Computed values

formula  space group  functional  result  experiment
RuSe2  C2/m  DFT-HSE06  calculated minimum vertical gap between the valence and conduction bands 0.66 eV; calculated energy gap including spin-orbit interaction 0.29 eV; calculated lowest direct bandgap including spin-orbit interaction 0.66 eV  RuSe2 (Pa-3): optical gap = 1.0 eV (298 K)
BaYFe₄O₇  P2₁  r²SCAN+U  CBM effective mass 20.00 m₀  -
K₃NpTi₂Te₆  C2/m  r²SCAN+rVV10  CBM effective mass 0.67 m₀  -
Ba2Pd6AgGe  C2/m  DFT-r2SCAN  C11 109 GPa; C12 58.9 GPa; C13 56.7 GPa; C22 119 GPa; C23 53.5 GPa; C33 104 GPa  -
Y₃Pd₄In₄  Immm  DFT-r2SCAN  Y 4d orbital occupancy per atom 1.9; barycentre of the filled part of the Y 4d band referenced to the Fermi energy -2.31 eV; Pd 4d orbital occupancy per atom 9.3; barycentre of the filled part of the Pd 4d band referenced to the Fermi energy -3.36 eV; In 5s orbital occupancy per atom 1.1; barycentre of the filled part of the In 5s band referenced to the Fermi energy -5.94 eV  -
BaPd2Ga3  Cmcm  DFT-r2SCAN  bare Drude plasma energy 3.69 eV; smallest eigenvalue of the unscreened plasma frequency tensor 3.63 eV; lowest plasmon energy ħω_pl 11.86 eV; localised surface plasmon Q factor (−ε_1/ε_2) for 633 nm light 0.15; α_s (opaque sample) 41 %; visible light transmittance of a 10 nm film 27 %  -
MgPd₁₂Bi₃  P4/mmm  DFT-r2SCAN  average Bader charge of Mg 1.60 e; average Bader charge of Pd -0.31 e; average Bader charge of Bi 0.70 e  -
CaMg₂Ga₁₀  Fmmm  DFT-r2SCAN  reflectance at 450 nm 80 %; reflectance at 550 nm 79 %; reflectance at 633 nm 79 %; reflectance at 650 nm 79 %  -
MgAg₄  I4/m  DFT-r2SCAN  resistivity × MFP, worst axis 9.50 ×10⁻¹⁶ Ω m²  -
SrCaMgBi₂  Cmc2₁  r²SCAN+rVV10 shifted to the HSE06 gap  refractive index at 589 nm for light polarized along a 4.55; refractive index along the b axis at 589 nm 4.61; refractive index along the c axis at 589 nm 4.14  -
RbCl₅  Cm  DFT-r2SCAN  r2SCAN gap without SOC 2.49 eV  -
FeNi₆Sb  P4/mmm  DFT-r2SCAN  D(E_F) 0.75 per eV per atom  -
FeInCr₂O₈  C2/m  r²SCAN+U shifted to the HSE06 gap  calculated optical absorption onset relative to E_g 0.04 eV; direct absorption onset at α = 10 μm⁻¹ 1.09 eV; α_direct at λ = 589 nm 13 per μm; ideal PCE at 0.5 μm absorber thickness (direct transitions only) 30.8 %  -
TlTaSBr₄  C2  r²SCAN+rVV10  Br 4p orbital occupancy per atom 5.3; centre of gravity of the occupied Br 4p states with respect to the top of the valence band -1.89 eV  -
LaY₂Ag₆  P6/mmm  DFT-r2SCAN  volume per atom 23 Å3/atom  -
Hf₂AgGa₃  Cm  DFT-r2SCAN  resistivity × MFP, worst axis 27.3 ×10⁻¹⁶ Ω m²  -
C₁₀H₁₆N₂O₈  P-1  r²SCAN+rVV10  C44 6.5 GPa; C55 11.7 GPa; C66 3.1 GPa; C14 1.0 GPa; C15 -0.3 GPa; C16 -0.7 GPa  -
Ti₃Cu₄In  P4/mmm  DFT-r2SCAN  magnetisation μ_0M 0.23 T; spin polarization at the Fermi level 5 %  -
Ag₂IrBr₄F₂  C2/m  r²SCAN+rVV10  μ_Ir 0.39 μ_B; μ_Br 0.04 μ_B; μ_F 0.08 μ_B  -
Eu₂TeI₂  R-3m  r²SCAN+rVV10  average Bader charge of Eu 1.43 e; average Bader charge of Te -1.41 e; average Bader charge of I -0.73 e  -
Mg₂Au₃Bi  P4/mmm  DFT-r2SCAN  resistivity × MFP, worst axis 12.3 ×10⁻¹⁶ Ω m²  -
InSn₂Se₃  I4/mmm  r²SCAN+rVV10  Fermi-level DOS projected onto In 5s orbitals (per eV per In atom) 0.45; Fermi-level DOS projected onto In 5p orbitals (per eV per In atom) 0.13; Fermi-level DOS projected onto Sn 5s orbitals (per eV per Sn atom) 0.027; Fermi-level DOS projected onto Sn 5p orbitals (per eV per Sn atom) 0.083; Fermi-level DOS projected onto Se 4p orbitals (per eV per Se atom) 0.16  -
CuV3O8  P-1  DFT-r2SCAN  C45 11.0 GPa; C46 -5.9 GPa; C56 -8.6 GPa  -
Sc5AsTe5  C2/m  r²SCAN+rVV10  Im ε_inter at ħω = 3 eV 10; Im ε_inter at ħω = 5 eV 7.6  -
Y₂Mg₇  Cmcm  DFT-r2SCAN  bare Drude plasma energy 3.08 eV; smallest eigenvalue of the unscreened plasma frequency tensor 2.91 eV; lowest plasmon energy ħω_pl 11.10 eV; localised surface plasmon Q factor (−ε_1/ε_2) for 633 nm light 0.86; α_s (opaque sample) 29 %; visible light transmittance of a 10 nm film 29 %  -
Sr₂GaSn₂  C2/m  DFT-r2SCAN  D(E_F) 0.24 per eV per atom  -
V₃Cu₂  I4/mmm  DFT-r2SCAN  average Bader charge of V 0.35 e; average Bader charge of Cu -0.53 e  -
K2CuBr3  Pnma  r²SCAN+rVV10 shifted to the HSE06 gap  refractive index n (λ → ∞) 1.75; electronic dielectric constant 3.08; n at 589 nm 1.79; Δn(λ → ∞) 0.028; birefringence at 589 nm 0.038; reciprocal dispersive power 30  -
FrAg₂Br₃  Cmcm  r²SCAN+rVV10  hull distance 19 meV atom⁻¹; crystallographic density D_x 5.67 g/cm³; formation energy per atom including spin-orbit coupling -0.939 eV per atom  -
BaCa₃Ni  Pmn2₁  r²SCAN+rVV10  resistivity × MFP, worst axis 61.1 ×10⁻¹⁶ Ω m²  -
MnRuP  P-62m  DFT-r2SCAN  D(E_F) 0.27 per eV per atom  -
MgZnW2N4  P-3m1  DFT-r2SCAN  C11 604 GPa; C12 189 GPa; C13 112 GPa; C33 539 GPa; C44 94.0 GPa; C14 12.4 GPa  -